Simulation summary

| formula | space group | case | theory | remark | result |
|---|---|---|---|---|---|
| La atom inserted into amorphous Y2Si2O7 | - | total charge +3, EF halfway between the band edges, sample mean over cells with the metal at each cell's lowest-energy site | r2SCAN | not checked against measurements; a learned potential made the glass | solution energy relative to bulk La -4.22 eV; E_sol (ref. free La atom) -8.15 eV |
| La atom inserted into amorphous Si4O5N2 | - | total charge +3, EF halfway between the band edges, sample mean over cells with the metal at each cell's lowest-energy site | r2SCAN | not checked against measurements; a learned potential made the glass | solution energy relative to bulk La 0.04 eV; E_sol (ref. free La atom) -3.89 eV |
| ZrC | Fm-3m | interstitial Ge | PBEsol on r²SCAN geometries | not checked against measurements; it pushes an atom of C off its site | solution energy of Ge relative to bulk Ge 5.25 eV |
| Ni atom inserted into amorphous SrTiO3 | - | total charge +3, EF halfway between the band edges, sample mean over cells with the metal at each cell's lowest-energy site | DD-PBE0 on r²SCAN geometries | not checked against measurements; a learned potential made the glass | E_sol (ref. free Ni atom) -2.62 eV |
| divanadium nitride | P-31m, no. 162 | boron trapped by the nitrogen vacancy, ground-state N site, CN of B = 6 V, including the cost of creating the vacancy, B from α-rh. B, removed N to its elemental standard state | RPBE on rescaled r²SCAN geometries | not checked against measurements | energy of solution ΔE_sol (ZPE not included) 1.62 eV |
| TaC | Fm-3m | Mg on Ta's site | PBEsol on r²SCAN geometries | not checked against measurements | dissolution energy of Mg with elemental bulk Mg and Ta as reference states 1.60 eV |
| Ti2N | P42/mnm | S trapped at a vacancy of Ti, S next to 5 Ti and 4 N, including the vacancy's formation, S taken from S2 gas, removed Ti referred to the pure element | r²SCAN+rVV10 on rescaled r²SCAN geometries | not checked against measurements | energy of solution ΔE_sol (ZPE not included) 1.61 eV; solution energy including r2SCAN zero-point energy 1.65 eV |
| normal-density amorphous SiO2 prepared by bond switching with a single La interstitial | - | total charge +3, EF halfway between the band edges, sample mean over cells with the metal at each cell's lowest-energy site | HSE06 on r²SCAN geometries | not checked against measurements; the glass is a bond-switching model | E_sol (ref. free La atom) -4.31 eV |
| rhodium monosilicide | Pnma, no. 62 | Os(Rh) defect | r2SCAN | not checked against measurements | dissolution energy of Os with elemental bulk Os and Rh as reference states 1.01 eV |
| an extra Ni atom in amorphous SiBCN with 8% H | - | charge 0, mean over cells' lowest sites | PBEsol on r²SCAN geometries | not checked against measurements; the glass is a bond-switching model; the guest binds to a flaw of the glass in some cells; the glass settled further in some cells | solution energy relative to bulk Ni 0.25 eV; E_sol (ref. free Ni atom) -5.21 eV |
| Os-Al compound OsAl | Pm-3m, no. 221 | Cu(Os) defect | r2SCAN | not checked against measurements | dissolution energy of Cu with elemental bulk Cu and Os as reference states 0.08 eV |
| nickel disilicide | Fm-3m, no. 225 | Ti(i) defect | PBEsol on r²SCAN geometries | not checked against measurements | solution energy of Ti relative to bulk Ti -0.72 eV |
| titanium aluminum carbide Ti2AlC | P63/mmc, no. 194 | Li(Ti) defect | r2SCAN | not checked against measurements; a structure wasn't relaxed in its final electronic state | dissolution energy of Li with elemental bulk Li and Ti as reference states 3.00 eV |
| Li atom inserted into amorphous Ni55W45 | - | starting positions at the largest voids, after relaxation, mean over sites | PBEsol on r²SCAN geometries | not checked against measurements; a learned potential made the glass | solution energy relative to bulk Li 0.76 eV |
| Ti3SiC2 | P63/mmc | O trapped at a vacancy of Ti, the lowest of the inequivalent Ti sites, O next to 3 Ti, one Si atom moved from its own site to a site of Ti, including the vacancy's formation, O taken from H2O with release of H2, removed Ti referred to the pure element | PBEsol on rescaled r²SCAN geometries | not checked against measurements | energy of solution ΔE_sol (ZPE not included) 3.74 eV; solution energy including r2SCAN zero-point energy 3.53 eV |
| iridium(IV) oxide | P42/mnm, no. 136 | Zn(Ir) defect, Δμi ≤ 0 and vacancy E_f ≥ 0 as the only bounds on the rich limits, no limits from other compounds | optB86b-vdW on r²SCAN geometries | not checked against measurements | Zn impurity formation energy in the Ir-rich limit, referenced to bulk Zn -1.03 eV; Zn impurity formation energy in the O-rich limit, referenced to bulk Zn -3.87 eV |
| sp²-bonded amorphous BN with a single Ge interstitial | - | total charge +2, EF halfway between the band edges, sample mean over cells with the metal at each cell's lowest-energy site | r²SCAN+rVV10 on r²SCAN geometries | not checked against measurements; the glass is a bond-switching model; the glass settled further in some cells | solution energy relative to bulk Ge 1.02 eV; E_sol (ref. free Ge atom) -3.04 eV |
| an extra Rh atom in amorphous Ta2O5 | - | charge +2, Fermi level at mid-gap, mean over cells' lowest sites | PBEsol on r²SCAN geometries | not checked against measurements; a learned potential made the glass | solution energy relative to bulk Rh 1.68 eV; E_sol (ref. free Rh atom) -5.00 eV |
| ditantalum carbide | P-3m1, no. 164 | oxygen trapped by the carbon vacancy, O uptake from H2O with H2 evolution, at a site bordered by 6 Ta, counting the cost of creating the vacancy by moving one C to its elemental phase | PBEsol on rescaled r²SCAN geometries | not checked against measurements | energy of solution ΔE_sol (ZPE not included) 1.16 eV; solution energy including r2SCAN zero-point energy 0.93 eV |
| PtAl2 | Fm-3m | S trapped at a vacancy of Pt, S next to 8 Al, including the vacancy's formation, S taken from H2S with release of H2, removed Pt referred to the pure element | RPBE on rescaled r²SCAN geometries | not checked against measurements | energy of solution ΔE_sol (ZPE not included) 1.67 eV; solution energy including r2SCAN zero-point energy 1.56 eV |
| RuSi | Pm-3m | interstitial He, most stable site, He next to 1 Si and 1 Ru, He taken from He gas | r²SCAN+rVV10 on rescaled r²SCAN geometries | not checked against measurements | energy of solution ΔE_sol (ZPE not included) 6.13 eV; solution energy including r2SCAN zero-point energy 6.26 eV |
| pentatitanium trisilicide | P63/mcm, no. 193 | N(i) defect, energetically favored site, nitrogen surrounded by 6 Ti, supplied by NH3 decomposition giving off H2 | r2SCAN | not checked against measurements | energy of solution ΔE_sol (ZPE not included) -2.89 eV; dissolution energy including zero-point vibrational energy -3.33 eV |
| hafnium(IV) carbide | Fm-3m, no. 225 | Ge(Hf) defect, Δμi ≤ 0 and vacancy E_f ≥ 0 as the only bounds on the rich limits, no limits from other compounds | PBEsol on r²SCAN geometries | not checked against measurements | Ge impurity formation energy in the Hf-rich limit, referenced to bulk Ge 5.74 eV; Ge impurity formation energy in the C-rich limit, referenced to bulk Ge 4.52 eV |
| zirconium(III) nitride | Fm-3m, no. 225 | P(i) defect, lowest-energy site, kick-out configuration with P on the N site, P coordinated by 1 N, host N displaced from lattice sites, P referenced to P2 gas | PBEsol on rescaled r²SCAN geometries | not checked against measurements | energy of solution ΔE_sol (ZPE not included) 4.70 eV; solution energy including r2SCAN zero-point energy 4.77 eV |
| titanium disilicide | Cmcm, no. 63 | P(i) defect, ground-state configuration, P kicks out Si and occupies its site, 2 Si + 6 Ti neighbours, host Si off lattice sites, P supplied by PH3 with H2 evolved | r2SCAN | not checked against measurements; the lowest interstitial has a host atom off its site, which may take a high barrier to reach; in the undisturbed crystal it would dissolve less, bind to vacancies more strongly and perhaps move faster | energy of solution ΔE_sol (ZPE not included) 4.46 eV; dissolution energy including zero-point vibrational energy 4.28 eV |
| an extra Au atom in amorphous HfO2 | - | charge 0, mean over cells' lowest sites | PBEsol on r²SCAN geometries | not checked against measurements; a learned potential made the glass; this method may prefer other sites | solution energy relative to bulk Au 2.69 eV; E_sol (ref. free Au atom) -1.04 eV |
| molybdenum monophosphide | P-6m2, no. 187 | Ti(Mo) defect, Δμi ≤ 0 and vacancy E_f ≥ 0 as the only bounds on the rich limits, no limits from other compounds | optB86b-vdW on r²SCAN geometries | not checked against measurements | Ti impurity formation energy in the Mo-rich limit, referenced to bulk Ti -0.98 eV; Ti impurity formation energy in the P-rich limit, referenced to bulk Ti -2.35 eV |
| trinickel silicide | Pm-3m, no. 221 | Al(Si) defect | optB86b-vdW on r²SCAN geometries | not checked against measurements | dissolution energy of Al with elemental bulk Al and Si as reference states 0.02 eV |
| an extra B atom in amorphous Ta40W35Si25 | - | relaxed from the largest voids, mean over sites | PBEsol on r²SCAN geometries | not checked against measurements; a learned potential made the glass; the glass settled further at some sites | solution energy relative to bulk B -0.62 eV |
| rhodium aluminide | Pm-3m, no. 221 | Cu(Al) defect, Δμi ≤ 0 and vacancy E_f ≥ 0 as the only bounds on the rich limits, no limits from other compounds | RPBE on r²SCAN geometries | not checked against measurements | Cu impurity formation energy in the Rh-rich limit, referenced to bulk Cu -0.59 eV; Cu impurity formation energy in the Al-rich limit, referenced to bulk Cu 1.00 eV |
| La atom inserted into amorphous TaC | - | starting positions at the largest voids, after relaxation, mean over sites | RPBE on r²SCAN geometries | not checked against measurements; a learned potential made the glass; an estimate, as the glass settled further at some sites; the glass settled further at some sites | solution energy relative to bulk La -0.13 eV |
| Ni-Al compound Ni2Al3 | P-3m1, no. 164 | Li(Ni) defect | PBEsol on r²SCAN geometries | not checked against measurements | dissolution energy of Li with elemental bulk Li and Ni as reference states 1.61 eV |